crystal & space group & case & functional & remark & result \\
\hline
low-density amorphous structure of InGaZnO4 at 5.24 grams per cubic centimetre & - & Ga atom (bonded to 4 O; 3.88 Å from the defect) at interstitial H (charge -1; as H on metal; nearest metals In at 1.7 Å, Ga at 2.7 Å, Zn at 3.0 Å, Zn at 3.3 Å and Ga at 3.5 Å) & HSE06 on r²SCAN geometries & such values missed their lab check; a learned potential made the glass; usually not the lowest form at this charge & nuclear quadrupole coupling constant C_Q of ⁷¹Ga -14.4 MHz \\
surface step CH3C(CH)C(CH)CH3* + O* → CH3C(C)C(CH)CH3* + OH* on the (10-11) face of ruthenium & - & - & harmonic transition-state theory on rev-vdW-DF2 & this method missed its lab check on barriers & log10 of the forward rate constant in site⁻¹ s⁻¹ at 200 °C and unit coverages 1.2; log10 of the forward rate constant in site⁻¹ s⁻¹ at 300 °C and unit coverages 3.4; log10 of the forward rate constant in site⁻¹ s⁻¹ at 400 °C and unit coverages 4.9; log10 of the backward rate constant in site⁻¹ s⁻¹ at 300 °C and unit coverages 2.5 \\
reaction Rh(cod)(Cp)* → Rh(Cp)* + cod* on Rh(111) & - & cod: 1,5-cyclooctadiene & RPBE//rev-vdW-DF2 & DFT didn't follow the whole path; the reactant is unbound in this method, so this means little & intrinsic activation energy of the surface step, from the adsorbed reactant 2.06 eV \\
elemental silicon & - & defect pair of a lattice vacancy and a fluorine interstitial defect, charge -1, Cs symmetry, local vibrational mode: the only one, mainly a stretch of Si-F & RPBE at r²SCAN's lattice & the ground state's spin is unsure & ω_harm (64-site cell, 1 k-point) 723 1/cm \\
one H2 molecule on free-standing monolayer 1H-MoS2 with two S vacancies, one in each face and as close as they can be & - & - & rev-vdW-DF2 on r²SCAN+rVV10 geometries & r2SCAN+rVV10 missed its lab check on the few such cases measured; the gas bonds to the opening on its way, and may stay there; the molecule splits and forms again on the way; the molecule can also react with the sheet; partly strain, at r2SCAN+rVV10's lattice constant & energy of the penetration transition state with respect to the free gas 0.88 eV; energy barrier Eb for crossing the membrane from the physisorption well 0.95 eV \\
HF2⁻-mediated Si–O bond breaking with NH4⁺ participation in the SiO2 model compound SiF3-OSiH3 in water & - & 3 further explicit waters, etchant at 1 mol/L, its parts already together, associative path & LC-ωPBE-D3(BJ)/SMD//B3LYP-D4 & this method missed its lab check & activation free energy at 25 °C (largest rise from the reactants or any earlier minimum) 28.6 kJ mol⁻¹; lg(k/s⁻¹) per bond from Eyring theory at 25 °C and c(preassociated etchant) = 1 mol/L 7.8 \\
methylated a-SiO2 representing SiOCH, with surface densities of 2.8 nm⁻² for Si-CH3 and 1.4 nm⁻² for OH & - & reaction PH2(tBu) → C4H10P* + H* (by P-H scission, with the H going to the surface's O, opening one of the surface's Si-O bonds; PH2(tBu) = (tert-butyl)phosphine), 1.45 nm² cell & HSE06-D3(BJ)//r²SCAN+rVV10 & not checked against measurements; one patch of a glass that a learned potential made; the slab may have a lower form & reaction energy from the separated reactants to the adsorbed products 1.46 eV \\
H interstitial in an amorphous Ga-Zn mixed oxide (Ga:Zn = 2:1 by moles of metal) & - & mean over 3 sites with 2 Ga around the site & HSE06 & a learned potential made the glass; probably too shallow; leaves out levels buried in the valence band & EKS − E_CBM for the occupied H level, q = -1 -2.83 eV \\
amorphous HfO2 with 6.7 OH per 100 Å² of surface & - & reaction CH3O3S* + H* → MeSO3H at a full inhibitor layer of methanesulfonic acid (bound by MeSO3H + OH* → CH3SO3* + H2O; 4.2 per nm²), 1.19 nm² cell & transition-state theory on rev-vdW-DF2//r²SCAN+rVV10 & r2SCAN+rVV10 missed its lab check on layers' densities and losses; a higher saddle may lie on the way; one patch of a glass that a learned potential made; the loss may only thin the layer & log10(net TOF / s⁻¹) at 150 °C, without competing reactions -4.2; log10(net TOF / s⁻¹) at 250 °C, without competing reactions 0.2; log10(net TOF / s⁻¹) at 350 °C, without competing reactions 3.1; log10(net TOF / s⁻¹) at 450 °C, without competing reactions 5.2 \\
Y,Gd-codoped polar orthorhombic (Pca2_1) HfO2 with Y on 6.25% and Gd on 6.25% of the cation sites and compensating vacancies on 3.12% of the O sites & - & stress-free, one quasi-random Hf28Y2Gd2O62 cell & r²SCAN & not checked against measurements & polycrystalline bulk modulus in the Hill approximation 206 GPa; Hill-averaged shear modulus 94 GPa \\
gas-phase ion-pair formation e⁻ + AlMe(SMe) → AlMe⁺ + SMe⁻ + e⁻ & - & - & B2GP-PLYP-D3(BJ)//ωB97X-D3(BJ) & not checked against measurements & thermochemical reaction threshold ΔE(0 K) 8.30 eV \\
dipolar dissociation (DD) channel e⁻ + AsOCl → Cl⁻ + [AsO]⁺ + e⁻ (gas phase) & - & - & B2GP-PLYP-D3(BJ)//ωB97X-D3(BJ) & not checked against measurements & thermochemical reaction threshold ΔE(0 K) 8.12 eV \\
Ti(NH3)Cl4* → TiCl4* + NH3* on N/Ti-terminated TiN(100) & - & - & harmonic transition-state theory on r²SCAN+rVV10//rev-vdW-DF2 & the same calculation in rev-vdW-DF2 missed its lab check on barriers; a lower minimum than the products' lies just after the saddle; only an estimate, as no saddle converged & log10 of the backward rate constant in site⁻¹ s⁻¹ at 300 °C and unit coverages 7.5 \\
Ni2Zn3Si & Fd-3m, no. 227 & r2SCAN structure & HSE06 & - & ρ₀λ product (constant mean free path approximation) 13.0 ×10⁻¹⁶ Ω m² \\
interstitial H atom close to the interface of a-Al2O3 with bixbyite-type In2O3(001) & - & 4.9 Å into the amorphous Al2O3 from interface 2, bonded to 1 O at charge +1, bonded to 2 Al at charge -1, Fermi level at the VBM of bixbyite In2O3, against H2 molecules & r²SCAN & one site in one model; not checked against measurements & ΔHf (q = +1) -2.17 eV; ΔHf (q = 0) 2.28 eV; ΔHf (q = -1) 4.04 eV \\
hydroxylated α-Al2O3 (0001) facet with bridge-bonded OH at a surface concentration of 15.3/nm² & - & surface O atom (bonded to H and 2 Al, and to Zr of the adsorbate; donating 2 H bonds to O; 0.1 Å above the adsorbate-free surface's top heavy atom) beside intact adsorbed Zr(NEtMe)4, coverage 0.73 per nm² & HSE06 ΔSCF on r²SCAN+rVV10 geometries & its lab check passed, but had no case like this & binding energy Eb of the oxygen 1s level with respect to the vacuum level of the surface without adsorbates (calibrated to one measured line) 535.43 eV; O 1s CLS relative to the substrate component 1.27 eV \\
bare Mo(110) & - & reaction InCp → In* + C5H5* (InCp = (cyclopentadienyl)indium), 1.12 nm² cell & rev-vdW-DF2//r²SCAN+rVV10 & r2SCAN+rVV10 missed its lab check on barriers; a higher saddle may lie on the way & ETS − E(separated reactants) -2.30 eV \\
Ge-doped t-Hf0.5Zr0.5O2 (P42/nmc, 6.25% Ge on cation sites) & - & clamped to the polar phase's (001) plane at -2% biaxial strain, in its own lowest orientation, one quasi-random Hf15Zr15Ge2O64 cell & r²SCAN+rVV10 & not checked against measurements & shortest cell edge in the pseudocubic setting 4.917 angstrom; intermediate pseudo-cubic cell parameter 5.105 angstrom; longest pseudocubic axis 5.172 angstrom \\
Li-In co-doped wurtzite ZnO with 8.33% Li and 8.33% In on the cation sites & - & stress-free, one quasi-random Zn40Li4In4O48 cell, single domain & LDA & the same calculation in r2SCAN+rVV10 missed its lab check; the gap is narrow, which makes responses unsure & 33 component of the piezoelectric strain tensor d 15.9 pm/V; 31 component of the piezoelectric strain tensor d -7.6 pm/V; 15 component of the piezoelectric strain tensor d -15.4 pm/V; effective d33,f of a film clamped by its substrate, along c 7.20 pm/V \\
gas-phase dissociative ionization e⁻ + La(OMe) → La⁺ + OCH3 + 2 e⁻ & - & - & r²SCAN-D4//ωB97X-D3(BJ) & not checked against measurements; an atom's spin-orbit lowering may be too small & thermochemical reaction threshold ΔE(0 K) 10.19 eV \\
Al(SiH3)Cl⁺ formation from gaseous Al(SiH3)Cl2⁺ by neutral loss of Cl & - & - & ωB97M-V//ωB97X-D3(BJ) & not checked against measurements & dissociation energy D_0 2.18 eV \\
amorphous In-Zn oxide (In:Zn = 1:1) & - & O atom (bonded to 1 In and 2 Zn; 3.14 Å from the defect) at an O vacancy (charge 0; the missing O was bonded to 1 In and 3 Zn; nearest metals In at 1.7 Å, Zn at 1.7 Å, Zn at 1.7 Å, Zn at 2.6 Å and Zn at 3.3 Å) & LAK on r²SCAN geometries & such values missed their lab check; a learned potential made the glass & nuclear quadrupole coupling constant C_Q of ¹⁷O 4.01 MHz \\
non-crystalline In–Ga–Zn oxide with [In]:[Ga]:[Zn] = 3:1:2 & - & Zn atom (neighbours O at 1.91, 1.92, 1.96 and 2.02 Å; nearest metal In at 3.08 Å), defect-free, quenched sample 5 & r²SCAN & not checked against measurements; a learned potential made the glass & Zn 1s BE shift (initial state only) vs. mean Zn BE of the defect-free film -0.20 eV \\
gas-phase dissociative ionization e⁻ + Ta(iPr)Cl4 → TaCl4⁺ + iPr + 2 e⁻ & - & - & r²SCAN-D4//ωB97X-D3(BJ) & not checked against measurements & thermochemical reaction threshold ΔE(0 K) 8.98 eV \\